Q: What does DFT-r2SCAN give for LaSiP₃ in No. 14 (at 600 K)?
A: The lattice contribution to the thermal conductivity parallel to a is 2.4 W/(m·K), the phonon thermal conductivity along b is 1.7 W/(m·K) and the lattice part of the thermal conductivity along c is 2.1 W/(m·K).

Task: estimate the DFT-r2SCAN result for spinel ZnCr2S4 in Fd-3m (at 300 K).
Answer: κ_lat 22 W/(m·K), κ_lat without phonon-isotope scattering 22 W/(m·K), κL at 100 nm grain size 8.5 W/(m·K), thermal diffusivity due to phonons 11 mm²/s, CV per unit volume 2.03 MJ/(m³ K) and specific-heat-weighted anharmonic phonon linewidth in percent of frequency 0.61

Task: estimate the DFT-r2SCAN result for Mg₂(BO₃)F in No. 62 (at 600 K).
Answer: κ_lat 5.0 W/(m·K), κ_lat without phonon-isotope scattering 5.1 W/(m·K), κL at 100 nm grain size 4.4 W/(m·K), thermal diffusivity due to phonons 1.3 mm²/s, CV per unit volume 3.71 MJ/(m³ K) and specific-heat-weighted anharmonic phonon linewidth in percent of frequency 3.6

Task: estimate the DFT-r2SCAN result for MnGeO in Imm2 (at 300 K) (remark: metallic, and in good metals electrons carry most of the heat; the lattice part leaves out scattering by electrons, so may be too high).
Answer: lattice contribution to the thermal conductivity parallel to a 2.2 W/(m·K), phonon thermal conductivity along b 4.3 W/(m·K) and lattice part of the thermal conductivity along c 1.1 W/(m·K)

Q: What does r2SCAN+U give for NiIn₂GeO₆ in No. 146 (at 600 K)?
A: The κ_lat is 5.0 W/(m·K), the κ_lat without phonon-isotope scattering is 5.0 W/(m·K), the κL at 100 nm grain size is 3.5 W/(m·K), the thermal diffusivity due to phonons is 1.4 mm²/s, the CV per unit volume is 3.51 MJ/(m³ K) and the specific-heat-weighted anharmonic phonon linewidth in percent of frequency is 3.8.

Task: estimate the DFT-r2SCAN result for DyCuS2 in Pnma (at 300 K).
Answer: κ_lat 2.0 W/(m·K), κ_lat without phonon-isotope scattering 2.0 W/(m·K), κL at 100 nm grain size 1.4 W/(m·K), thermal diffusivity due to phonons 1.1 mm²/s, CV per unit volume 1.87 MJ/(m³ K) and specific-heat-weighted anharmonic phonon linewidth in percent of frequency 4.8

Q: What does DFT-r2SCAN give for MgTiN2 in Pnma (at 300 K)?
A: The lattice contribution to the thermal conductivity parallel to a is 14 W/(m·K), the phonon thermal conductivity along b is 36 W/(m·K) and the lattice part of the thermal conductivity along c is 14 W/(m·K).

Task: estimate the DFT-r2SCAN result for Y₃CuGeS₇ in No. 173 (at 300 K).
Answer: lattice contribution to the thermal conductivity parallel to a 1.9 W/(m·K), phonon thermal conductivity along b 1.9 W/(m·K) and lattice part of the thermal conductivity along c 2.3 W/(m·K)

Q: What does DFT-r2SCAN give for Mg₂HfO₄ in No. 12 (at 600 K)?
A: The κ_lat is 6.2 W/(m·K), the κ_lat without phonon-isotope scattering is 6.2 W/(m·K), the κL at 100 nm grain size is 4.0 W/(m·K), the thermal diffusivity due to phonons is 2.1 mm²/s, the CV per unit volume is 2.99 MJ/(m³ K) and the specific-heat-weighted anharmonic phonon linewidth in percent of frequency is 4.6.

Task: estimate the DFT-r2SCAN result for strontium yttrium niobate (Sr₂YNbO₆) in No. 14 (at 300 K).
Answer: κ_lat 2.8 W/(m·K), κ_lat without phonon-isotope scattering 2.8 W/(m·K), κL at 100 nm grain size 2.2 W/(m·K), thermal diffusivity due to phonons 1.2 mm²/s, CV per unit volume 2.41 MJ/(m³ K) and specific-heat-weighted anharmonic phonon linewidth in percent of frequency 3.5

Task: estimate the DFT-r2SCAN result for SrLa₂O₄ in No. 227 (at 300 K).
Answer: κ_lat 7.9 W/(m·K), κ_lat without phonon-isotope scattering 7.9 W/(m·K), κL at 100 nm grain size 4.1 W/(m·K), thermal diffusivity due to phonons 4.3 mm²/s, CV per unit volume 1.86 MJ/(m³ K) and specific-heat-weighted anharmonic phonon linewidth in percent of frequency 2.6

Q: What does DFT-r2SCAN give for HfF4 in P21/c (at 600 K)?
A: The lattice contribution to the thermal conductivity parallel to a is 2.8 W/(m·K), the phonon thermal conductivity along b is 2.8 W/(m·K) and the lattice part of the thermal conductivity along c is 2.3 W/(m·K).

Q: What does DFT-r2SCAN give for InPS4 in I-4 (at 600 K)?
A: The lattice contribution to the thermal conductivity parallel to a is 1.6 W/(m·K), the phonon thermal conductivity along b is 1.6 W/(m·K) and the lattice part of the thermal conductivity along c is 2.0 W/(m·K).

Q: What does DFT-r2SCAN give for Ba₃Sc₂MoO₉ in No. 164 (at 600 K)?
A: The κ_lat is 2.7 W/(m·K), the κ_lat without phonon-isotope scattering is 2.7 W/(m·K), the κL at 100 nm grain size is 2.3 W/(m·K), the thermal diffusivity due to phonons is 0.95 mm²/s, the CV per unit volume is 2.80 MJ/(m³ K) and the specific-heat-weighted anharmonic phonon linewidth in percent of frequency is 5.2.

Task: estimate the DFT-r2SCAN result for SrMn2AsP in I4mm (at 300 K).
Answer: lattice contribution to the thermal conductivity parallel to a 4.7 W/(m·K), phonon thermal conductivity along b 4.7 W/(m·K) and lattice part of the thermal conductivity along c 2.0 W/(m·K)

Task: estimate the DFT-r2SCAN result for CuScZrSe₄ in No. 74 (at 600 K).
Answer: κ_lat 1.9 W/(m·K), κ_lat without phonon-isotope scattering 1.9 W/(m·K), κL at 100 nm grain size 1.4 W/(m·K), thermal diffusivity due to phonons 1.1 mm²/s, CV per unit volume 1.76 MJ/(m³ K) and specific-heat-weighted anharmonic phonon linewidth in percent of frequency 5.4

Task: estimate the r2SCAN+rVV10 result for Fr2Ag2ZrSe4 in C222 (at 300 K).
Answer: κ_lat 0.70 W/(m·K), κ_lat without phonon-isotope scattering 0.70 W/(m·K), κL at 100 nm grain size 0.56 W/(m·K), thermal diffusivity due to phonons 0.56 mm²/s, CV per unit volume 1.25 MJ/(m³ K) and specific-heat-weighted anharmonic phonon linewidth in percent of frequency 3.6

Q: What does r2SCAN+U give for Mg₂NiF₆ in No. 136 (at 300 K)?
A: The lattice contribution to the thermal conductivity parallel to a is 13 W/(m·K), the phonon thermal conductivity along b is 13 W/(m·K) and the lattice part of the thermal conductivity along c is 17 W/(m·K).

Task: estimate the DFT-r2SCAN result for LuTa3O9 in Pnma (at 600 K).
Answer: κ_lat 2.5 W/(m·K), κ_lat without phonon-isotope scattering 2.5 W/(m·K), κL at 100 nm grain size 2.3 W/(m·K), thermal diffusivity due to phonons 0.76 mm²/s, CV per unit volume 3.32 MJ/(m³ K) and specific-heat-weighted anharmonic phonon linewidth in percent of frequency 5.3

Q: What does r2SCAN+rVV10 give for Mg2Al2S5 in P-3m1 (at 600 K)?
A: The lattice contribution to the thermal conductivity parallel to a is 7.1 W/(m·K) and the phonon thermal conductivity along b is 7.1 W/(m·K).

Task: estimate the DFT-r2SCAN result for sodium hydrogen selenate (NaHSeO₄) in No. 14 (at 300 K).
Answer: lattice contribution to the thermal conductivity parallel to a 1.2 W/(m·K), phonon thermal conductivity along b 1.4 W/(m·K) and lattice part of the thermal conductivity along c 1.1 W/(m·K)

Task: estimate the DFT-r2SCAN result for Sr₃LaNb₃O₁₂ in No. 146 (at 300 K).
Answer: lattice contribution to the thermal conductivity parallel to a 2.4 W/(m·K), phonon thermal conductivity along b 2.4 W/(m·K) and lattice part of the thermal conductivity along c 1.8 W/(m·K)

Task: estimate the DFT-r2SCAN result for Zr₃Ni₄Sb₂As₂ in No. 121 (at 300 K).
Answer: lattice contribution to the thermal conductivity parallel to a 7.0 W/(m·K), phonon thermal conductivity along b 7.0 W/(m·K) and lattice part of the thermal conductivity along c 6.8 W/(m·K)

Task: estimate the r2SCAN+rVV10 result for MgCd₄Te₅ in No. 160 (at 300 K).
Answer: κ_lat 4.2 W/(m·K), κ_lat without phonon-isotope scattering 4.2 W/(m·K), κL at 100 nm grain size 2.0 W/(m·K), thermal diffusivity due to phonons 3.6 mm²/s, CV per unit volume 1.17 MJ/(m³ K) and specific-heat-weighted anharmonic phonon linewidth in percent of frequency 2.2